DFT results

BiGa2AlN4 (Fmm2, no. 42) | HSE | ρ_calc 6.880 g/cm^3 | average distance from each atom to its closest neighbor 1.974 Å
Ti3WCoAl5 (P4mm, no. 99) | r²SCAN | ρ_calc 5.823 g/cm^3 | average distance from each atom to its closest neighbor 2.681 Å | cell parameter a 2.786 Å | c 19.16 Å | average nearest-neighbor distance at the 12-coordinate W site 2.810 Å
BaZnPb6 (P4/mmm, no. 123) | r²SCAN | ρ_calc 8.981 g/cm^3 | average distance from each atom to its closest neighbor 3.174 Å | cell parameter a 4.997 Å | c 10.71 Å | average nearest-neighbor distance at the 5-coordinate Pb site 3.206 Å
NdIrSb (I4_1md, no. 109) | GGA-PBEsol | ρ_calc 10.82 g/cm^3 | average distance from each atom to its closest neighbor 2.740 Å | cell parameter a 4.108 Å | c 16.67 Å | average nearest-neighbor distance at the 3-coordinate Sb site 2.591 Å
ScTi2As (Cmcm) | r²SCAN | ρ_calc 4.940 g/cm^3 | average distance from each atom to its closest neighbor 2.647 Å | cell parameter a 3.595 Å | unit-cell edge length b 10.08 Å | c 8.002 Å | average nearest-neighbor distance at the 10-coordinate Ti site 2.912 Å
Cr3Si (Pm-3n), +2% biaxial strain in the (001) plane | r²SCAN | ρ_calc 6.641 g/cm^3 | average distance from each atom to its closest neighbor 2.314 Å | shortest Cr–X distance (X in the first shell) 2.212 Å | distance from Cr to its farthest first-shell neighbor 2.780 Å | ε_⊥ (normal to the (001) plane) -1.104 % [lab value: unstrained Cr3Si (cubic, Pm-3n): density = 6.4 g/cm³ (298 K)]
NiAs-type PtSn | r²SCAN | ρ_calc 12.84 g/cm^3 | average distance from each atom to its closest neighbor 2.746 Å | cell parameter a 4.136 Å | c 5.477 Å | average nearest-neighbor distance at the 6-coordinate Sn site 2.753 Å [lab value: density = 13.18 g/cm³ (niggliite, nickeline group), a = 4.11, c = 5.44 Å (NiAs type (B8))]
Hf5RhNi4 (P4/mmm, no. 123) | r²SCAN | ρ_calc 12.79 g/cm^3 | average distance from each atom to its closest neighbor 2.736 Å | cell parameter a 3.174 Å | c 15.85 Å | average nearest-neighbor distance at the 8-coordinate Ni site 2.736 Å
PbHfSe3 (Pm-3m, no. 221) | HSE | ρ_calc 7.539 g/cm^3 | average distance from each atom to its closest neighbor 2.792 Å | cell parameter a 5.157 Å | average nearest-neighbor distance at the 2-coordinate Se site 2.578 Å
KReF6 (Fm-3m, no. 225) | GGA-PBEsol | ρ_calc 3.047 g/cm^3 | average distance from each atom to its closest neighbor 1.993 Å | cell parameter a 9.043 Å | average nearest-neighbor distance at the 6-coordinate K site 2.618 Å
SnMo2Se2Te4 (P3m1, no. 156) | rVV10 | ρ_calc 6.623 g/cm^3 | average distance from each atom to its closest neighbor 2.780 Å | cell parameter a 3.686 Å | c 20.86 Å | average nearest-neighbor distance at the 6-coordinate Sn site 2.779 Å
Ba2Pb2As2O (I4/mmm) | r²SCAN | ρ_calc 6.916 g/cm^3 | average distance from each atom to its closest neighbor 2.794 Å | cell parameter a 4.954 Å | c 16.72 Å | average nearest-neighbor distance at the 2-coordinate Pb site 2.477 Å
LiS (P6_3/mmc, no. 194) | GGA-PBEsol | ρ_calc 2.046 g/cm^3 | average distance from each atom to its closest neighbor 2.358 Å | cell parameter a 3.939 Å | c 9.423 Å | average first-shell bond length around the S site 2.154 Å
Sr4PSbICl (P-1), P-1 order | r²SCAN | ρ_calc 3.837 g/cm^3 | average distance from each atom to its closest neighbor 3.122 Å | cell parameter a 9.351 Å | unit-cell edge length b 9.447 Å | c 10.33 Å
MgCo2F6 (P-31m) | GGA-PBEsol | ρ_calc 4.308 g/cm^3 | average distance from each atom to its closest neighbor 2.008 Å | cell parameter a 4.933 Å | c 4.686 Å | average nearest-neighbor distance at the 6-coordinate Co site 2.025 Å
SrCd2F6 (C2/m, no. 12) | r²SCAN | ρ_calc 4.555 g/cm^3 | average distance from each atom to its closest neighbor 2.226 Å | cell parameter a 11.52 Å | unit-cell edge length b 4.186 Å | c 7.591 Å | conventional unit cell angle β 121.9 °
NiPtSi4 (P2_12_12, no. 18) | r²SCAN | ρ_calc 6.830 g/cm^3 | average distance from each atom to its closest neighbor 2.353 Å | cell parameter a 5.573 Å | unit-cell edge length b 5.817 Å | c 5.492 Å | average nearest-neighbor distance at the 5-coordinate Si site 2.429 Å
AgBC4N4 (P-43m, no. 215), ε_[001] = +1.6%, uniaxial | HSE | ρ_calc 1.911 g/cm^3 | average distance from each atom to its closest neighbor 1.307 Å | shortest C–X distance (X in the first shell) 1.151 Å | distance from C to its farthest first-shell neighbor 1.151 Å | mean lateral strain ε_lat -0.755 % [lab value: unstrained AgBC4N4 (cubic, P-43m): density = 1.964 g/cm³ (X-ray density)]
MgLi2SnS4 (P-42m, no. 111) | HSE | ρ_calc 2.688 g/cm^3 | average distance from each atom to its closest neighbor 2.416 Å | cell parameter a 5.549 Å | average nearest-neighbor distance at the 4-coordinate Li site 2.430 Å
TiMn (P4/nmm, no. 129) | GGA-PBEsol | ρ_calc 6.437 g/cm^3 | average distance from each atom to its closest neighbor 2.472 Å | cell parameter a 2.737 Å | c 7.080 Å | average nearest-neighbor distance at the 14-coordinate Ti site 2.876 Å
RuCuCo2Al4 (I4/mmm, no. 139) | r²SCAN | ρ_calc 6.652 g/cm^3 | average distance from each atom to its closest neighbor 2.456 Å | cell parameter a 3.945 Å | c 12.52 Å | average nearest-neighbor distance at the 8-coordinate Cu site 2.587 Å
HfZrTi2N4 (R3m, no. 160) | r²SCAN | ρ_calc 8.186 g/cm^3 | average distance from each atom to its closest neighbor 2.185 Å | cell parameter a 3.118 Å | c 30.47 Å | average nearest-neighbor distance at the 6-coordinate Ti site 2.163 Å
Co3Ag2Cu (C2/m, no. 12) | r²SCAN | ρ_calc 9.442 g/cm^3 | average distance from each atom to its closest neighbor 2.515 Å | cell parameter a 8.673 Å | unit-cell edge length b 2.737 Å | c 7.290 Å | conventional unit cell angle β 112.0 °
Sr2PtAuGa12 (I4/mmm, no. 139) | r²SCAN | ρ_calc 7.383 g/cm^3 | average distance from each atom to its closest neighbor 2.649 Å | cell parameter a 6.259 Å | average first-shell bond length around the Ga site 2.804 Å